Formula & Symmetry & Functional & Result \\
\hline
orthorhombic yttrium aluminum oxide YAlO3 & Imma & r2SCAN with spin–orbit coupling & magnitude of the valence-band spin splitting 0.00 meV; VB spin-splitting coefficient α 0.00 eV Å; spin splitting Δ_CB 0.00 meV; SOC-induced spin-splitting parameter α (conduction band) 0.00 eV Å \\
monoclinic iron platinum antimonide Fe3PtSb8 & P2/m & DFT-r2SCAN & mean net atomic charge of Fe from Bader analysis 0.07 e; mean net atomic charge of Pt from Bader analysis -0.87 e; mean net atomic charge of Sb from Bader analysis 0.08 e \\